According to PBE, LuTaO4 (P-4m2) (remark: doubtful) has a m_e* of 0.68 m_e.

According to PBEsol, Lu3ZrN4 (Pm-3m) (remark: doubtful) has a near-Fermi-level density of states (DOS, window half-width ≈ 0.2 eV) of 0.128 states/eV per atom.

According to PBE+D3, Li2CdZnP2 (R3m) ([1-100] axis strained uniaxially by -4.5%) has a harmonic mean of the directional hole effective masses of 0.236 m_e.

According to PET-OMAD-S (machine-learned potential), YSc2AlN4 (P2/m) has a lowest zone-centre optic mode frequency (negative when imaginary) of -106.5 cm^-1.